Calculated properties

DFT (r2SCAN) run on C₃NTa₃Zr₂ (P3m1) finished: magnetic moment = 0.00 μB/atom
DFT (r2SCAN) run on AsNYb₃ (Pm3̄m) finished: magnetic moment = 0.00 μB/atom
DFT (r2SCAN) run on ordered K₀.₅Na₀.₅AgZnSiO₄ (P1) finished: magnetic moment = 0.00 μB/atom
r²SCAN+U run on Mg3MnO4 (Pm-3m) finished: magnetic moment = 0.00 μB/atom
DFT (r2SCAN) run on Au₁₇C₁₈CoZr₃₆ (Amm2) finished: magnetic moment = 0.00 μB/atom
DFT (r2SCAN) run on C₄Hf₃Ta (Pm3̄m) finished: magnetic moment = 0.00 μB/atom
DFT (r2SCAN) run on MAX-phase Hf₂NSn finished: magnetic moment = 0.00 μB/atom
DFT (r2SCAN) run on Hf₆P₁₀U₃ (P1) finished: magnetic moment = 0.00 μB/atom
DFT (r2SCAN) run on C₄MoTaTi₂ (P6₃/mmc) finished: magnetic moment = 0.00 μB/atom
DFT (r2SCAN) run on AlFe₄Sb₂ (I4/mcm) finished: magnetic moment = 1.35 μB/atom
DFT (r2SCAN) run on Pm4NiO7 (C2/m) (remark: 4f moments left out) finished: magnetic moment = 0.00 μB/atom
DFT (r2SCAN) run on Dy₅Ga₃O₁₂ (Ia3̄d) (remark: 4f moments left out) finished: magnetic moment = 0.00 μB/atom
r²SCANh run on Bi₈O₁₉Sr₈ (P2₁/m) finished: magnetic moment = 0.00 μB/atom
r²SCAN+rVV10 run on InZr2AsTe2 (P-3m1) finished: magnetic moment = 0.00 μB/atom
r²SCANh run on Ag₁₄AuGa₆In₇O₂₈ (P1̄) finished: magnetic moment = 0.00 μB/atom
DFT-PBEsol run on Ti6N5 (C2/m) finished: magnetic moment = 0.00 μB/atom
DFT (r2SCAN) run on LaPtHg6 (Cmmm) finished: magnetic moment = 0.00 μB/atom
r²SCAN+rVV10 run on F₆Ti (C2/m) finished: magnetic moment = 0.29 μB/atom
DFT (r2SCAN) run on Ge₂NaNi₂ (I4/mmm) finished: magnetic moment = 0.00 μB/atom
r²SCANh run on O₅PbTi₂ (Pmmn) finished: magnetic moment = 0.00 μB/atom
DFT (r2SCAN) run on Sc2TeSe (R3m) finished: magnetic moment = 0.00 μB/atom
DFT (r2SCAN) run on BMg₂O₆Sb (Pnma) finished: magnetic moment = 0.00 μB/atom
DFT (r2SCAN) run on Al8CON6 (Pmn21) finished: magnetic moment = 0.00 μB/atom
hybrid DFT (HSE06) run on H₃Rb₃S₂Si (I4cm) finished: magnetic moment = 0.00 μB/atom